- Ca3Mg [Cmcm]: GGA-PBEsol DOS within ~0.2 eV of EF 1.296 states/eV per atom
- TiPd2 [I4/mmm], -3% uniaxial strain along [100]: DFT-LDA DOS within ~0.2 eV of EF 0.611 states/eV per atom, average vF 3.520 10⁵ m/s
- Cr7S8 [C2/m], fixed Cr7Se8 cell: r²SCAN DOS within ~0.4 eV of EF 0.384 states/eV per atom, spin polarization around the Fermi energy 83.63 %, maximum local spin moment 3.743 Bohr magnetons
- HgFe [P4/mmm], fixed PtFe cell: LAK DOS within ~0.4 eV of EF 0.882 states/eV per atom, maximum local spin moment 2.911 Bohr magnetons
- RbSbSeTe [R3m]: PET-OMAD-S (machine-learned potential) B0 29 GPa
- Ca2BiI [R-3m], fixed Sr2BiI cell: DFT-LDA C13 8.28 GPa, C33 26.60 GPa, C44 8.59 GPa, Poisson's ratio νH in the Hill approximation 0.243, aggregate compressional wave velocity VP 2.622 km s⁻¹, polycrystalline transverse sound velocity 1.527 km s⁻¹
- Nb2CrMn [Fm-3m]: PBEsol+DMFT largest local d moment surviving at long times in the paramagnet 0.265 Bohr magnetons, largest instantaneous d-shell moment m_inst 1.937 Bohr magnetons, quasiparticle mass enhancement 1/Z 1.305
- Pt2AgAuGa4 [Pm], +2% biaxial strain in the (010) plane: r²SCAN (remark: doubtful) E_strained − E_unstrained 5.131 meV atom⁻¹
- CaScCu2Ge2 [P-3m1]: MACE-MPA-0 (machine-learned potential) polycrystalline shear modulus in the Voigt-Reuss-Hill approximation 44.86 GPa, E_VRH 110.2 GPa, C11 169.8 GPa, C12 45.24 GPa, C13 33.50 GPa, C33 82.61 GPa
- In3AlGaP2As3 [Pm], uniaxial strain ∥ [001]: -1.6%: GGA-PBEsol conduction-band effective mass 0.04 m_e
- La3YAu4Ge4 [C2/m]: PET-OMat-S (machine-learned potential) formation energy per atom -0.9 eV atom⁻¹
- Cu3BrI2 [Imm2]: GFN1-xTB (tight binding) conduction-band effective mass 0.21 m_e